DFT results

According to HSE, a near-interface Si vacancy in SiO2/Si0.5Ge0.5(001) with the Si0.5Ge0.5 strained to match Si (distance to interface 1 = 0.6 Å, in a-SiO2, nearest neighbors 1 × Ge, 2 × O, 1 × Si) (remark: one site in one model; shallow levels aren't counted; its rebonding leaves an atom further out short of a bond) has a stable charge with the Fermi level at the VBM of Si0.5Ge0.5 of 0.00 e and a stable charge with the Fermi level at the CBM of Si0.5Ge0.5 of -2 e.